First-principles data

When P* on Mo(110) (P at 1.8 at./nm², strongest binding site) is calculated with rev-vdW-DF2 (remark: this method missed its lab check on pure metals), the ΔE_P = E(P*) + (3/2) E(H2, gas) − E(*) − E(PH3, gas) is -2.46 eV.

We ran rev-vdW-DF2 on r²SCAN+rVV10 geometries on one He atom interacting with a free-standing 1H-MoSe2 monolayer containing one V_Se on its top face (remark: r2SCAN+rVV10 missed its lab check on the few such cases measured) and found that its adsorption energy E_ads (upper-face physisorbed state, negative if bound) is -0.025 eV.

We ran rev-vdW-DF2 on S* on Al/Ru-terminated RuAl(110) (S at 1.3 at./nm², strongest binding site) (remark: this method missed its lab check on pure metals) and found that its ΔE_ads for H2S(g) + * → S* + H2(g) (negative if exothermic) is -2.25 eV.

When the reaction InCH3(g) → InCH3* (adsorption of a growth species) on bare InAs(001)-β2(2×4) (2.96 nm² simulation cell) is calculated with RPBE//r²SCAN+rVV10 (remark: not checked against measurements), the adsorption energy E(surface + adsorbate) − E(surface) − E(free adsorbate) is -1.01 eV.

We ran HSE06-D3(BJ) on r²SCAN+rVV10 geometries on one H2 molecule on freestanding 1H-MoS2 monolayer with a one-ring vacancy cluster of three Mo and three S atomic columns (remark: r2SCAN+rVV10 missed its lab check on the few such cases measured; the empty sheet may be in a higher spin state; the molecule can also react with the sheet) and found that its physisorption energy (negative if bound) is -0.070 eV.

We ran RPBE on rescaled rev-vdW-DF2 geometries on atomic S on the Ta(110) surface (1.6 S atoms/nm², most stable site) (remark: the same calculation in rev-vdW-DF2 missed its lab check on pure metals) and found that its ΔE_ads for H2S(g) + * → S* + H2(g) (negative if exothermic) is -3.02 eV.

We ran r²SCAN+rVV10 on rescaled rev-vdW-DF2 geometries on B* on W(110) (B at 1.8 at./nm², strongest binding site) (remark: the same calculation in rev-vdW-DF2 missed its lab check on pure metals) and found that its ΔE_B = E(B*) + (3/2) E(H2, gas) − E(*) − E(BH3, gas) is -1.25 eV.

We ran r²SCAN+rVV10 on the reaction InCH3(g) → InCH3* (adsorption of a growth species) on clean In-adatom InN(0001)-(2×2) surface (1.30 nm² simulation cell) (remark: not checked against measurements) and found that its adsorption energy E(surface + adsorbate) − E(surface) − E(free adsorbate) is -2.63 eV.

We ran BEEF-vdW on rescaled rev-vdW-DF2 geometries on N* on Cu(110) (N at 1.8 at./nm², strongest binding site) (remark: the same calculation in rev-vdW-DF2 missed its lab check on pure metals) and found that its ΔE_N = E(N*) + (3/2) E(H2, gas) − E(*) − E(NH3, gas) is 2.04 eV.

When the reaction GaCl(g) → GaCl* (adsorption of a growth species) on clean AlSb(110) (1.61 nm² cell) is calculated with ωB97M-V//r²SCAN+rVV10 (remark: not checked against measurements), the adsorption energy E(surface + adsorbate) − E(surface) − E(free adsorbate) is -1.46 eV.

We ran HSE06-D3(BJ)//r²SCAN+rVV10 on the reaction InCl(g) → InCl* (adsorption of a growth species) on clean GaAs(001)-β2(2×4) (2.55 nm² cell) (remark: not checked against measurements) and found that its adsorption energy E(surface + adsorbate) − E(surface) − E(free adsorbate) is -1.88 eV.

When one NO molecule on free-standing graphene with a six-atom hole (one ring) whose 6 rim atoms are replaced by N is calculated with RPBE-D3(0) on r²SCAN+rVV10 geometries (remark: r2SCAN+rVV10 missed its lab check on the few such cases measured; may not be converged), the physisorption energy (negative if bound) is -0.370 eV.

We ran rev-vdW-DF2 on atomic N on the Si-terminated C49-TiSi2(021) surface (axes a < c < b, 1.2 N atoms/nm², most stable site) (remark: this method missed its lab check on pure metals; the real surface would probably be partly covered by its own adatoms) and found that its ΔE_N = E(N*) + (3/2) E(H2, gas) − E(*) − E(NH3, gas) is -0.48 eV.

When atomic C at the stepped Rh(211) surface (C at 1.4 at./nm², strongest binding site) is calculated with BEEF-vdW on rescaled rev-vdW-DF2 geometries (remark: the same calculation in rev-vdW-DF2 missed its lab check on pure metals), the formation energy of adsorbed carbon from CH4(g) with 2 H2(g) as byproduct (negative means exothermic) is 1.09 eV.